Mo(110) + (2×1)-O(3-fold hollow) at θ = 1/2, MoO2Cl2 adsorbed on a full inhibitor layer of (dimethylamino)trimethylsilane (bound by SiMe3(NMe2) → SiC3H9* + C2H6N*; 1.1 per nm²), 1.82 nm² cell; transition-state theory on r2SCAN+rVV10 (remark: not checked against measurements; the inhibitors move aside, over an unknown barrier; with estimated vibrations); molecular desorption activation energy from the local Arrhenius slope at 400 °C: 2.37 eV; log10(A_des / s⁻¹) for molecular desorption at 400 °C: 17.8; log10 of the molecular desorption rate constant in s⁻¹ at 250 °C: -5.0; log10 of the molecular desorption rate constant in s⁻¹ at 400 °C: 0.1; log10 of the molecular desorption rate constant in s⁻¹ at 550 °C: 3.3
pristine W(110), reaction MoCl5 → MoCl4* + Cl* at a full inhibitor layer of pinacolborane (bound by HBpin → BC6H12O2* + ½ H2; 2.7 per nm²), 1.48 nm² cell; rev-vdW-DF2//r2SCAN+rVV10 (remark: not checked against measurements; the inhibitors move aside, over an unknown barrier); reaction energy before product desorption, relative to the separated reactants: -3.39 eV
amorphous HfO₂ with 6.7 OH·nm⁻² following the surface reaction O-H* + Ru(cymene)(chd) → O-Ru(cymene)(chd·H)*, H2 adsorbed, 1.19 nm² cell; transition-state theory on ωB97M-V//r2SCAN+rVV10 (remark: not checked against measurements; one patch of a glass that a learned potential made); log10 of the molecular desorption rate constant in s⁻¹ at 150 °C: 12.7; log10 of the molecular desorption rate constant in s⁻¹ at 250 °C: 12.9; log10 of the molecular desorption rate constant in s⁻¹ at 350 °C: 12.9; log10 of the molecular desorption rate constant in s⁻¹ at 450 °C: 13.0
amorphous WO3 with 4.1 OH per nm² (a model of tungsten's native oxide), carrying the product of Ru(PhEt)(Et-chd) → Ru(PhEt)* + Et-chd, H2 adsorbed, 1.46 nm² cell; r2SCAN+rVV10 (remark: not checked against measurements; one patch of a glass that a learned potential made; the precursor's own reaction is doubtful); energy change on adsorption of the intact molecule (negative if bound): -0.10 eV
bare TiN(100) surface, RuO4 adsorbed on a full inhibitor layer of butanoic acid (bound by nPrCOOH → C4H7O2* + ½ H2; 5.6 per nm²), less one molecule per cell,, 1.78 nm² cell; r2SCAN+rVV10 (remark: not checked against measurements); energy change on adsorption of the intact molecule (negative if bound): -5.36 eV
β-Si3N4(0001) with 6.0 OH and 6.0 NH per nm², carrying the product of O-H* + RuCpEt(CO)2 → O-Ru(C5H5)(CO)2* + C2H6, reaction Ru(C5H5)(CO)2* + H2 → RuH(C5H5)(CO)2* + H* (with that H on an atom that held the fragment), 1.50 nm² cell; r2SCAN+rVV10 (remark: the slab has a lower form); Bader net atomic charge of the reacting O at the saddle point: -1.56 e; Bader net atomic charge of the reacting Ru at the saddle point: 0.97 e
amorphous MoO₃, OH coverage 4.1 nm⁻² (native MoOx model), tricarbonyl(trimethylenemethane)ruthenium adsorbed on a full inhibitor layer of ethanol (bound by EtOH + OH* → C2H5O* + H2O; 3.4 per nm²), 1.46 nm² cell; transition-state theory on optB88-vdW//r2SCAN+rVV10 (remark: not checked against measurements; one patch of a glass that a learned potential made; with estimated vibrations); molecular desorption activation energy from the local Arrhenius slope at 250 °C: 0.83 eV; log10 of the molecular desorption rate constant in s⁻¹ at 150 °C: 7.6; log10 of the molecular desorption rate constant in s⁻¹ at 250 °C: 9.5; log10 of the molecular desorption rate constant in s⁻¹ at 350 °C: 10.8
OH-terminated amorphous SiO₂ (4.1 OH nm⁻²), reaction [C6H5O]* + Ru(tmm)(CO)3 → [C6H5O]Ru(tmm)(CO)2* + CO (Ru(tmm)(CO)3 = tricarbonyl(trimethylenemethane)ruthenium) at a full inhibitor layer of phenol (bound by phenol + OH* → C6H5O* + H2O; 4.1 per nm²), less one molecule per cell,, 1.45 nm² cell, gas at 10 Pa; transition-state theory on HSE06-D3(BJ)//r2SCAN+rVV10 (remark: not checked against measurements; from a constrained structure, not a true saddle; one patch of a glass that a learned potential made; the slab has a lower form; with estimated vibrations); log10 of the net rate per site in s⁻¹ at 150 °C, ignoring competing reactions: -25.3; log10 of the net rate per site in s⁻¹ at 250 °C, ignoring competing reactions: -20.8; log10 of the net rate per site in s⁻¹ at 350 °C, ignoring competing reactions: -17.7
pristine Cu(111), tetrakis(dimethylamido)hafnium adsorbed on a full inhibitor layer of isopropanol (bound by iPrOH → C3H7O* + ½ H2; 3.4 per nm²), less one molecule per cell,, 1.48 nm² cell, gas at 10 Pa; transition-state theory on optB88-vdW//r2SCAN+rVV10 (remark: not checked against measurements; with estimated vibrations); lg θeq for molecular adsorption at 250 °C, with no reactions considered: -5.2
pristine Ru(0001), reaction Si(OH)(OtBu)3 → C12H27O4Si* + H* (by O-H scission; Si(OH)(OtBu)3 = tris(tert-butoxy)(hydroxy)silane) at a full inhibitor layer of butanethiol (bound by BuSH → C4H9S* + ½ H2; 5.7 per nm²), 1.57 nm² cell; rev-vdW-DF2//r2SCAN+rVV10 (remark: not checked against measurements; a surface atom is drawn up, over an unknown barrier; from a constrained structure, not a true saddle); ΔETS (vs. separated reactants): 7.07 eV; activation barrier from the adsorbed state: 7.70 eV; change in transition-state energy due to the inhibitor (inhibited − uninhibited, most favorable site on each): 7.93 eV
wz-CoO(0001) with 5.7 bridging OH nm⁻², as a model of the native oxide on cobalt, reaction C4H9O3P* + H* → C4H10 + O3P* at a full inhibitor layer of butylphosphonic acid (bound by BuPO3H2 → PC4H10O3* + H*; 2.8 per nm²), 1.40 nm² cell; r2SCAN+rVV10 (remark: other bonds change too); dTS(H–C) of the bond formed in the reaction: 1.19 Å; P–C separation at the saddle point for the bond that breaks: 2.19 Å; O–H separation at the saddle point for the bond that breaks: 1.66 Å; lower bound on the imaginary frequency along the reaction coordinate at the transition state: 314 1/cm; ΔE_ZPE‡: -0.13 eV
bare NiAl(110) surface, reaction MoOCl4 → MoCl4* + O*, 0.92 nm² cell, gas at 10 Pa; transition-state theory on r2SCAN+rVV10 (remark: this method missed its lab check on sticking probabilities; a higher saddle may lie on the way); kB T² d ln k/dT for the reaction from the adsorbed state at 250 °C: 0.25 eV; lg(A/s⁻¹) for the forward reaction of the adsorbed reactant, T = 250 °C: 12.5; log10 of the first-order rate constant for reaction of the adsorbed species, in s⁻¹, at 250 °C: 10.0; log10 of the backward rate constant (s⁻¹) at 250 °C: 6.5; base-10 logarithm of the per-site forward rate in s⁻¹ at 250 °C, assuming no reverse reaction: 4.2
H-terminated Si₀.₅Ge₀.₅(100)-(2×1) (one H per dimer atom), SiCl4 adsorbed, 1.22 nm² cell; r2SCAN+rVV10 (remark: not checked against measurements; one random arrangement of the alloy); energy change on adsorption of the intact molecule (negative if bound): -0.32 eV
model Ru native oxide: disordered RuO₂ overlayer on Ru(0001), 3.8 OH per nm², bis(ethylcyclopentadienyl)ruthenium adsorbed on a full inhibitor layer of butanethiol (bound by BuSH + OH* → C4H9S* + H2O; 3.8 per nm²), 1.57 nm² cell; rev-vdW-DF2//r2SCAN+rVV10 (remark: not checked against measurements; its electronic state is in doubt; one patch of a glass that a learned potential made); energy change on adsorption of the intact molecule (negative if bound): -0.60 eV
pristine cubic TaN(100), distorted, reaction MoO2Cl2 → MoO2Cl* + Cl* at a full inhibitor layer of (dimethylamino)trimethylsilane (bound by SiMe3(NMe2) → SiC5H14N* + ½ H2; 1.9 per nm²), 1.54 nm² cell; r2SCAN+rVV10 (remark: not checked against measurements; an unconfirmed saddle; its electronic state is in doubt; the ideal slab's distortion is peculiar to this cell); ΔETS (vs. separated reactants): -5.96 eV; change in transition-state energy due to the inhibitor (inhibited − uninhibited, most favorable site on each): -0.04 eV
hydroxylated (0001) surface of hexagonal La₂O₃ with 10.0 OH groups per nm², reaction O-H* + HfCl4 → O-HfCl3* + HCl at a full inhibitor layer of aniline (bound by aniline + OH* → C6H6N* + H2O; 3.3 per nm²), less one molecule per cell,, 1.20 nm² cell, gas at 10 Pa; transition-state theory on ωB97M-V//r2SCAN+rVV10 (remark: not checked against measurements; from a constrained structure, not a true saddle; the slab has a lower form; the surface has many forms, and lower ones may exist; the true top may be higher; with estimated vibrations); log10 of the net rate per site in s⁻¹ at 150 °C, ignoring competing reactions: 4.2; log10 of the net rate per site in s⁻¹ at 250 °C, ignoring competing reactions: 4.1; log10 of the net rate per site in s⁻¹ at 350 °C, ignoring competing reactions: 4.1
bare Rh(111), MoCl5 adsorbed on a full inhibitor layer of butanethiol (bound by BuSH → C4H9S* + ½ H2; 7.0 per nm²), 0.99 nm² cell; r2SCAN+rVV10 (remark: r2SCAN+rVV10's magnetism here may be an artefact; the adsorbed precursor is ionized, so this holds only at about one per cell); closest approach of the molecule's Mo to any inhibitor H atom: 3.17 Å; h(Mo) of the precursor above the uppermost heavy atom of the unperturbed layer: 3.6 Å; Bader net charge of the adsorbate: -0.46 e
pristine Ir(111), HfCl4 adsorbed on a full inhibitor layer of butanethiol (bound by BuSH → C4H9S* + ½ H2; 5.7 per nm²), less one molecule per cell,, 1.59 nm² cell; r2SCAN+rVV10 (remark: not checked against measurements); energy change on adsorption of the intact molecule (negative if bound): -1.06 eV
NiSi(010) (bare, space group Pnma, shortest axis b), (cyclopentadienyl)tris(dimethylamido)hafnium adsorbed, 1.13 nm² cell; r2SCAN+rVV10 (remark: not checked against measurements; the slab has a lower form); energy change on adsorption of the intact molecule (negative if bound): -2.32 eV
Si(100)-(2×1), with one H on each dimer atom, carrying the product of Mo(PhEt)2 → Mo(PhEt)* + PhEt (with further changes of bonds), reaction MoH2(PhEt)* + H2 → MoH3(PhEt·H)*, 1.18 nm² cell, gas at 10 Pa; transition-state theory on optB88-vdW//r2SCAN+rVV10 (remark: not checked against measurements; a lower path may exist; the precursor's own reaction is doubtful; the product can fall back, so it assumes a further step that takes 1 s); log10 of the net rate per site in s⁻¹ at 150 °C, ignoring competing reactions: -17.7; log10 of the net rate per site in s⁻¹ at 250 °C, ignoring competing reactions: -16.3; log10 of the net rate per site in s⁻¹ at 350 °C, ignoring competing reactions: -15.4; log10 of the net rate per site in s⁻¹ at 450 °C, ignoring competing reactions: -14.8